cubic Nb4C3 (space group Pm-3m); r²SCAN, for the best-conducting or the mean polarisation (remark: above a zero of ε1 at 1.64 eV that is too damped to count); lowest plasmon energy (best-conducting or mean polarization) 9.94 eV
orthorhombic NaCaBi (space group Pnma); HSE06+D3; total magnetic moment per atom 0.00 Bohr magnetons per atom
NaMg4V3O12 (space group I-42d); r2SCAN; total magnetic moment per atom 0.00 Bohr magnetons per atom
cubic KTl2 (space group Fd-3m); r2SCAN; second-highest principal plasma energy divided by the highest 1